First-principles data

| compound | space group | case | method | remark | result |
|---|---|---|---|---|---|
| AlGa5N6 | Cm, monoclinic | - | DFT (PBE) | - | theoretical E_gap 2.1 eV |
| Hf3ZrMo8 | R3m | -0.8% biaxial strain in the (0001) plane | DFT (PBEsol) | - | average volume per atom 17 Å^3/atom |
| InCu7O4 | C2/m | - | DFT (r2SCAN) | - | effective mass of electrons 0.21 mₑ |
| SbSn2 | P2, monoclinic | fixed PbSn2 cell | DFT (r2SCAN) | doubtful | near-Fermi-level density of states (DOS, window half-width ≈ 0.4 eV) 0.484 states/eV per atom |